Computed values

Ba3SrTe2Br4 (Pm) / r2SCAN+D3(BJ) / volume 40.8 Å³/atom
C4 Mo1 Ti4 V3 (R3m, no. 160) / PBEsol / volume 11.9 Å³/atom
Al2 As3 In2 Sb1 (R3m, no. 160), +1% uniaxial strain along [1-100] / r2SCAN / volume 27.2 Å³/atom
Al3 As1 B1 Sb3 (R3m, no. 160) / r2SCAN / volume 25.0 Å³/atom
V3GaN (Cmcm) / optPBE-vdW / volume 12.1 Å³/atom
Zr4Mo4Al3Ga (Amm2), +2.4% biaxial strain in the (001) plane / r2SCAN / volume 18.7 Å³/atom
Li3AlGa2O6 (C2/m) / PBEsol / volume 8.6 Å³/atom
As1 In2 N1 (P3m1, no. 156), -1.5% biaxial strain in the (10-10) plane / r2SCAN / volume 21.2 Å³/atom